Computed values

SOGGA gives a (110) film of Cs2NaTiCl6 (about 11 Å thick, with I for the outermost Cl) a work function of 4.05 eV. r2SCAN predicts that a (100)-oriented surface of TiCo2Al2 [No. 107] (11.2 Å thick) has a net magnetic moment of 0.48 μB/atom. LDA predicts that BaPdGa [No. 194] has a density of states within about 0.4 eV of the Fermi level of 0.743 states/eV per atom. r2SCAN gives Au incorporated on the Si sublattice in SrSi2-type barium silicide (1/16 substitution) a theoretical gap between filled and empty levels of 0.000 eV. r2SCAN gives a neutral O vacancy (site 3 of 3) in BiGaO3 [Pmc21] (30-atom cell, from the pure elements) a formation energy of 4.17 eV. HSE06 gives a (10-10)-oriented surface of Ni5Si [No. 189] (7.3 Å thick) (remark: doubtful: it includes the strain energy of another functional's geometry) a surface energy of 2.32 J/m2. PBEsol predicts that the (100) surface of InGaSSe [Pmn21] (9.7 Å film) has an electron affinity of 4.52 eV. r2SCAN predicts that Sn incorporated on the Ga sublattice in Pt2NiGa [No. 123] (1/8 substitution) has a density of states within about 0.4 eV of the Fermi level of 0.512 states/eV per atom, a spin polarisation near the Fermi level of -47.44 % and a largest spin moment on one atom of 0.715 μB. r2SCAN predicts that Sn incorporated on the Bi sublattice in NaBi2 [No. 227] (1/16 substitution) (remark: doubtful) has a substitution energy of 0.40 eV. optB88-vdW predicts that W incorporated on the Nb sublattice in Nb3Sb2Te5 [No. 217] (1/12 substitution) has a theoretical widest gap near the Fermi level of 0.799 eV and a theoretical gap between filled and empty levels of 0.000 eV. r2SCAN predicts that Ga4TiO8 [No. 2] has a lattice constant a of 3.032 Å, a lattice constant b of 6.316 Å and a lattice constant c of 8.043 Å. PBEsol gives Au4Cu2Zn3 [No. 12] a bulk modulus of 149 GPa. optPBE-vdW predicts that Cd incorporated on the Zn sublattice in Mg3AuZn2 [No. 123] (1/8 substitution) has a substitution energy of 0.06 eV. r²SCAN+D3(BJ) predicts that HfSnSSe3 [No. 156] has a lattice constant a of 3.750 Å and a lattice constant c of 24.62 Å. PBEsol predicts that a (110)-oriented surface of fergusonite lutetium orthoniobate [No. 15] (9.3 Å thick) has a theoretical band gap of 3.29 eV. r²SCAN+D3(BJ) predicts that I incorporated on the Te sublattice in HfTaSe3Te [No. 156] (1/4 substitution) has a lattice constant a of 3.694 Å, a lattice constant c of 12.86 Å, a mean distance from the doped site to its 3 nearest neighbours of 2.982 Å and a change in volume per atom of 2.007 %. PET-OMAD-S+D3(BJ) (machine-learned potential) predicts that Ga2Al3As2Sb3 [No. 160] has a formation energy of -0.12 eV/atom. PBEsol predicts that Sb incorporated on the Ta sublattice in Heusler TaCo2Al (1/8 substitution) has a substitution energy of 1.46 eV. PBEsol+DMFT gives rubidium iron molybdate (RbFeMo2O8) [No. 147] (remark: not the ground state) a largest lasting moment of a d shell in the paramagnet of 4.632 μB and a largest instantaneous moment of a d shell of 4.669 μB. HSE06 gives Li substituting for V in zircon-type ScVO4 [I41/amd] (1 in 8) a lattice constant a of 6.775 Å, a lattice constant c of 6.185 Å, a mean distance from the doped site to its 4 nearest neighbours of 1.879 Å and a change in volume per atom of 1.410 %. HSE06 gives a (10-10)-oriented surface of Co3AuSn2 [No. 164] (3.7 Å thick) a net magnetic moment of 1.03 μB/atom. HSE06 gives the (110) surface of ZnTiO3 [Cmc21] (11.8 Å film) a theoretical band gap of 4.44 eV. Experiment gives bulk ZnTiO3 (R-3) a band gap of 3.1 eV. r2SCAN gives ordered W1.5Mo1.5Al [No. 155] a lattice constant a of 7.012 Å, a lattice constant c of 8.587 Å, a density of 12.17 g/cm³, a mean distance to the nearest neighbour of 2.551 Å and a shortest distance between two atoms of 2.479 Å. optPBE-vdW gives Ca2BiS [No. 166] a theoretical band gap of 0.00 eV.